an adlayer of OH on Al/Rh-terminated RhAl(110), 1.01 nm² cell; rev-vdW-DF2 (remark: not checked against measurements; lies above a mixture of thinner and denser layers in rev-vdW-DF2); E_f per adsorbate at 5.9 nm⁻² (average, referenced to H2O(g) and H2(g)) -0.70 eV; E_f per adsorbate at 7.9 nm⁻² (average, referenced to H2O(g) and H2(g)) -0.71 eV
P-covered Rh(111) surface (atomic P adlayer), periodic surface cell of 1.01 square nanometres; RPBE//rev-vdW-DF2; E_f per adsorbate at 13.9 nm⁻² (average, referenced to PH3(g) and H2(g)) -0.75 eV; E_f per adsorbate at 15.9 nm⁻² (average, referenced to PH3(g) and H2(g)) -0.59 eV
OH-covered Mo(110), periodic surface cell of 1.12 square nanometres; rev-vdW-DF2 (remark: at best metastable in rev-vdW-DF2); E_f per adsorbate at 15.2 nm⁻² (average, referenced to H2O(g) and H2(g)) -1.09 eV
N,N'-dimethylacetamidinate (Me-amd) adlayer on Ni/Si-terminated NiSi(111), 1.54 nm² cell, Me-amd: N,N'-dimethylacetamidinate; RPBE//rev-vdW-DF2 (remark: not checked against measurements); Ē_f per adsorbate (θ = 0.6 nm⁻², zero of energy: CH4(g), NH3(g), H2(g)) 4.39 eV; Ē_f per adsorbate (θ = 1.3 nm⁻², zero of energy: CH4(g), NH3(g), H2(g)) 4.56 eV; Ē_f per adsorbate (θ = 1.9 nm⁻², zero of energy: CH4(g), NH3(g), H2(g)) 4.67 eV; Ē_f per adsorbate (θ = 2.6 nm⁻², zero of energy: CH4(g), NH3(g), H2(g)) 4.92 eV; Ē_f per adsorbate (θ = 3.2 nm⁻², zero of energy: CH4(g), NH3(g), H2(g)) 5.21 eV; Ē_f per adsorbate (θ = 3.9 nm⁻², zero of energy: CH4(g), NH3(g), H2(g)) 5.78 eV
SiH3/C54-TiSi2(131) adlayer (Si/Ti-terminated substrate, axes a < b < c), periodic surface cell of 1.11 square nanometres; rev-vdW-DF2 (remark: not checked against measurements); E_f per adsorbate at 6.3 nm⁻² (average, referenced to SiH4(g) and H2(g)) -0.81 eV; E_f per adsorbate at 8.1 nm⁻² (average, referenced to SiH4(g) and H2(g)) -0.47 eV
an adlayer of Cp on Si-terminated hexagonal MoSi2(10-11), 1.78 nm² cell; RPBE//rev-vdW-DF2 (remark: not checked against measurements); E_f per adsorbate at 0.6 nm⁻² (average, referenced to CH4(g) and H2(g)) 6.69 eV; E_f per adsorbate at 1.7 nm⁻² (average, referenced to CH4(g) and H2(g)) 7.07 eV
SiCl-covered Ir(111), periodic surface cell of 1.03 square nanometres; rev-vdW-DF2; Ē_f per adsorbate (θ = 1.0 nm⁻², zero of energy: SiH4(g), HCl(g), H2(g)) -3.06 eV; Ē_f per adsorbate (θ = 1.9 nm⁻², zero of energy: SiH4(g), HCl(g), H2(g)) -3.04 eV; Ē_f per adsorbate (θ = 2.9 nm⁻², zero of energy: SiH4(g), HCl(g), H2(g)) -3.01 eV; Ē_f per adsorbate (θ = 3.9 nm⁻², zero of energy: SiH4(g), HCl(g), H2(g)) -2.99 eV; Ē_f per adsorbate (θ = 4.8 nm⁻², zero of energy: SiH4(g), HCl(g), H2(g)) -2.96 eV; Ē_f per adsorbate (θ = 6.8 nm⁻², zero of energy: SiH4(g), HCl(g), H2(g)) -2.89 eV
an adlayer of SiCl on Ru(0001), 1.02 nm² cell; r2SCAN+rVV10//rev-vdW-DF2 (remark: at best metastable in rev-vdW-DF2; a forced packing, past saturation); Ē_f per adsorbate (θ = 15.7 nm⁻², zero of energy: SiH4(g), HCl(g), H2(g)) -0.33 eV